Calculated properties

Crystal & Space group & System & Functional & Remark & Result \\
\hline
orthorhombic ordered Mg$_{0.5}$Zn$_{0.5}$O & Pmc2$_1$ & gold at an interstitial site, an ordered alloy, with the pure elements as reservoirs & HSE06 & a lower state may be missing; not checked against measurements & most stable charge with Fermi level in mid gap 1 e; formation energy with Fermi level at valence band top (charge +2) 1.70 eV \\
OH$_2$ substituting for Se in freestanding monolayer 2H-WSe$_2$ & - & - & rev-vdW-DF2 & - & most stable charge with Fermi level in mid gap 0.00 e \\